r²SCAN molecular dynamics gives the recoil ejection of Si from the surface of rearranged form of bare β-Si3N4(0001) (kick 25° from the outward normal at a random open azimuth to the Si atom, which has 3 Si-N bonds to the surface and lies 0.66 Å below the highest atom, 1.50 nm² cell at 0 K) (remark: not checked against measurements) a threshold recoil energy (at which the Si leaves as SiN) of 19.2 eV.